Calculated properties

Compound  System  Theory  Remark  Result
amorphous SiO2 slab terminated with OH at an areal density of 4.1 nm⁻²  etch step (*O)SiF3 + SF4(g) → *OSF3 + SiF4(g) (SF4 breaking the last Si-O back bond; once the site has reacted with 2 HF), at the Si atom initially coordinated to three F at 1.56, 1.57 and 1.57 Å and one O at 1.60 Å, breaking the 1.60 Å bond, 1.45 nm² supercell  r2SCAN+rVV10  one patch of a glass that a learned potential made; one site of one small amorphous model; the surface is metastable, as it has a lower form  theoretical electronic gap of the starting thin slab model, counting surface states 6.43 eV; theoretical electronic gap of the thin product slab (surface states included, no gas-phase products present) 5.30 eV
otherwise H-passivated Si(110) surface  reaction AsH2* + H* → AsH* + H2(g) (elimination from an adsorbed fragment; the group's H leaves with the other site's H) at two bonded surface atoms (Si-AsH2 and Si-H), calculated in a cell of 1.25 square nanometers  HSE06-D3(BJ)//r2SCAN+rVV10  its k-points omit Γ, so the gap may be too wide  theoretical E_gap (thin slab, incl. surface states, before reaction) 2.49 eV; energy of the slab's highest occupied state with respect to vacuum prior to reaction -5.52 eV; E_LUMO − E_vac of the slab before reaction -3.04 eV; theoretical thin-slab Eg at the TS including surface states 1.52 eV